Computed values

At the AM05 level, NbMoGe2Si2 in No. 1 shows a volume of 15 Å3/atom. According to r2SCAN+SOC, the point defect Al_Ge in W2MoGeSi5 in No. 1 (substituted fraction x = 1/4) (remark: doubtful: it includes the strain energy of another functional's geometry) has a substitution energy E_sub of -0.8 eV. In the lab, bulk LiGaO2 (orthorhombic, Pna21) shows a band gap of 5.6 eV. According to HSE, the (001) face of LiGaO2 (lithium gallium oxide) in No. 141 (8.5 Å thick film) has a calculated lowest direct bandgap of 3.699 eV. At the PBE+D3(BJ) level, a two-dimensional (2D) nanosheet of InGaSeTe in No. 156 (2-layer) (remark: doubtful) shows an EA of 4.7 eV.